DFT results

RPA@r²SCAN run on F6 Ga1 In1 (R-3) finished: ΔHf = -2.76 eV/atom
SevenNet-l3i5 (machine-learned potential) run on Ga1 Li1 S4 Zn2 (I-42m) finished: ΔHf = -0.93 eV/atom
SevenNet-0+D3(BJ) (machine-learned potential) run on yavapaiite-type BaHfP2O8 finished: ΔHf = -2.97 eV/atom
vdW-DF run on Ni1 Ru1 Ti1 Zn1 (Pmmm) (remark: doubtful: it includes the strain energy of another functional's geometry) finished: ΔHf = -0.47 eV/atom
DFT-LDA run on WVC2 (Pmm2) finished: ΔHf = -0.15 eV/atom
r2SCAN meta-GGA run on Al1 Nb1 O6 Sn2 (Pmm2) finished: ΔHf = -2.30 eV/atom
DFT-LDA run on C6 Hf2 Mo1 Ta3 (P-3m1) (remark: doubtful: it includes the strain energy of another functional's geometry) finished: ΔHf = -0.68 eV/atom
HSE06 hybrid DFT run on Cd2 Pb1 Se2 Te2 Zn1 (Cm) finished: ΔHf = -0.58 eV/atom
DFT (PBEsol) run on Hf2 Mo1 Ni1 (P4/mmm) finished: ΔHf = -0.26 eV/atom
r2SCAN meta-GGA run on Bi1 Lu1 Sc1 Te1 (P1) finished: ΔHf = -1.10 eV/atom
r2SCAN meta-GGA run on C1 Si5 Sn2 (Cmm2) finished: ΔHf = 0.35 eV/atom
SevenNet-l3i5 (machine-learned potential) run on As1 Ga4 P1 Sb2 (P-4m2) finished: ΔHf = -0.22 eV/atom
r2SCAN meta-GGA run on Ba1 Cu2 P2 (I4/mmm) finished: ΔHf = -0.64 eV/atom
HSE06 hybrid DFT run on Ag3 Rh1 Zn4 (P4/mmm) (remark: doubtful: it includes the strain energy of another functional's geometry) finished: ΔHf = -0.21 eV/atom
PET-OMat-S (machine-learned potential) run on Ni1 Pt7 (Fm-3m) finished: ΔHf = -0.03 eV/atom
PET-OMAD-S (machine-learned potential) run on Be1 Cd2 Se1 Te2 (Imm2) finished: ΔHf = -0.39 eV/atom
SOGGA run on B2 Cu1 Ti2 (Cmmm) finished: ΔHf = -0.73 eV/atom
r²SCAN+rVV10 run on S1 Se5 Sn3 (R3) finished: ΔHf = -0.48 eV/atom
SevenNet-l3i5 (machine-learned potential) run on MgSc3O (Pm-3m) finished: ΔHf = -1.35 eV/atom
HSE06 hybrid DFT run on TiTaAl6 (P4/mmm) (remark: doubtful: it includes the strain energy of another functional's geometry) finished: ΔHf = -0.42 eV/atom
PET-OMat-S (machine-learned potential) run on TiAg2 (P6/mmm) finished: ΔHf = 0.08 eV/atom
AM05 run on Sc2S (P4/nmm) finished: ΔHf = -1.36 eV/atom
r²SCAN+SOC run on Zr3NbC4 (Cmmm) finished: ΔHf = -0.99 eV/atom
DFT-LDA run on Hf1 N2 Zr1 (P4/mmm) finished: ΔHf = -2.19 eV/atom
r2SCAN meta-GGA run on Nb1 Rh6 V1 (P4/mmm) finished: ΔHf = -0.49 eV/atom
PET-MAD-S 1.6 (machine-learned potential) run on In1 Pd7 (I4/mmm) finished: ΔHf = -0.26 eV/atom
DFT (PBEsol) run on lithium gallium selenide (LiGaSe2) (P-4m2) finished: ΔHf = -0.86 eV/atom
PET-MAD-S 1.6 (machine-learned potential) run on Zr2CN (P3m1) finished: ΔHf = -1.57 eV/atom
DFT (PBEsol) run on NiTa2O6 (C2/m) finished: ΔHf = -2.29 eV/atom
PET-OMat-S (machine-learned potential) run on As1 Br4 La4 P1 (C2/m) (remark: doubtful: it includes the strain energy of another functional's geometry) finished: ΔHf = -1.92 eV/atom
PET-MAD-S 1.6 (machine-learned potential) run on Mg4SSe2Te (P-4m2) finished: ΔHf = -1.41 eV/atom
r2SCAN meta-GGA run on Al3 Ni2 Ru1 (P4/mmm) finished: ΔHf = -0.71 eV/atom